First-principles data

[r2SCAN+rVV10] ordered Mg₀.₇₅Cd₀.₂₅Te (P-43m), C(Cd) defect, an ordered alloy: net atomic charge of C from Bader analysis, defect charge state +2 = -0.80 e, net atomic charge of C from Bader analysis, defect charge state +1 = -0.62 e, net atomic charge of C from Bader analysis, defect charge state 0 = -0.44 e, net atomic charge of C from Bader analysis, defect charge state -1 = -1.00 e, net atomic charge of C from Bader analysis, defect charge state -2 = -1.44 e